Simulation summary

Calculations on rhombohedral SnIn$_2$Ag$_2$Sb (space group #160) with LDA yield a formation energy from the elements of 0.04 eV/atom.
With PBEsol, we obtain for tetragonal CoPt$_7$ (space group #139) (remark: not the ground state) a formation energy from the elements of -0.01 eV/atom.
With LDA, we obtain for monoclinic PbGe$_2$Se$_3$ (space group #11) (remark: doubtful: it includes the strain energy of another functional's geometry) a formation energy from the elements of -0.29 eV/atom.
Calculations on tetragonal Sr$_2$TeSe$_2$ (space group #139) with MACE-MPA-0 (machine-learned potential) yield a formation energy from the elements of -1.56 eV/atom.
With PBEsol, we obtain for NbVNi6 (space group P-6m2) a formation energy from the elements of -0.27 eV/atom.
Calculations on trigonal ZnHg$_2$Te$_3$ (space group #164) with PBEsol yield a formation energy from the elements of -0.10 eV/atom.
Calculations on monoclinic WTi$_5$C$_2$ (space group #6) with PBEsol yield a formation energy from the elements of -0.42 eV/atom.
Calculations on Cr4AgCdSe8 (space group F-43m) with HSE06 yield a formation energy from the elements of -0.76 eV/atom.
Calculations on orthorhombic AuTa$_2$ (space group #69) with HSE06 (remark: doubtful: it includes the strain energy of another functional's geometry) yield a formation energy from the elements of -0.11 eV/atom.
With MACE-MPA-0+D3(BJ) (machine-learned potential), we obtain for monoclinic C$_5$H$_3$Cl$_2$HgI$_2$As (space group #15) a formation energy from the elements of -0.11 eV/atom.
Calculations on rhombohedral AuPd$_2$Nb (space group #166) with LAK (remark: doubtful: it includes the strain energy of another functional's geometry) yield a formation energy from the elements of -0.10 eV/atom.
Calculations on tetragonal ordered InAs$_{0.875}$Sb$_{0.125}$ (space group #115) with SevenNet-0 (machine-learned potential) yield a formation energy from the elements of -0.21 eV/atom.
With optB88-vdW, we obtain for rhombohedral CdPb$_3$Se$_4$ (space group #166) (remark: doubtful: it includes the strain energy of another functional's geometry) a formation energy from the elements of -0.57 eV/atom.
Calculations on rhombohedral B$_5$N$_2$PAs$_2$ (space group #160) with MACE-MPA-0 (machine-learned potential) yield a formation energy from the elements of 0.00 eV/atom.
With SG4, we obtain for rhombohedral NbZrRuN$_2$ (space group #160) a formation energy from the elements of -0.86 eV/atom.
Calculations on Hg6SSeTe4 (space group P3m1) with r²SCAN (remark: doubtful) yield a formation energy from the elements of -0.17 eV/atom.
Calculations on orthorhombic Ni$_2$CuAu$_9$ (space group #65) with HSE06 (remark: doubtful: it includes the strain energy of another functional's geometry) yield a formation energy from the elements of 0.04 eV/atom.
With LDA, we obtain for trigonal Cd$_3$BeMg$_2$Te$_6$ (space group #156) (remark: doubtful: it includes the strain energy of another functional's geometry) a formation energy from the elements of -0.46 eV/atom.
Calculations on monoclinic W$_2$V$_2$C$_3$ (space group #12) with PET-OMat-S (machine-learned potential) yield a formation energy from the elements of -0.28 eV/atom.
With r²SCAN, we obtain for tetragonal TaFeBa$_2$O$_6$ (space group #123) (remark: not the ground state) a formation energy from the elements of -2.92 eV/atom.
With r²SCAN, we obtain for rhombohedral Hg$_5$Cd$_2$S$_7$ (space group #160) a formation energy from the elements of -0.36 eV/atom.
With LDA, we obtain for Sn4S5Se2Te (space group P3m1) (remark: doubtful: it includes the strain energy of another functional's geometry) a formation energy from the elements of -0.42 eV/atom.
Calculations on trigonal SnHf$_3$S$_7$Se (space group #156) with SCAN (remark: doubtful: it includes the strain energy of another functional's geometry) yield a formation energy from the elements of -1.44 eV/atom.
With MACE-MPA-0 (machine-learned potential), we obtain for tetragonal Au$_2$NpGe$_2$ (space group #139) (remark: not the ground state) a formation energy from the elements of -0.11 eV/atom.